{"formula": "α-AlF₃(011̄2), 5c site", "case": "reaction Al(acac)3* → Al vacancy + Al(acac)3(g) at a top Al atom (originally bonded to 5 F), periodic surface cell, 1.92 nm² in area", "xc": "rev-vdW-DF2//r²SCAN+rVV10", "remark": "not checked against measurements; a state may be metastable", "etch product desorption energy [eV]": 3.06}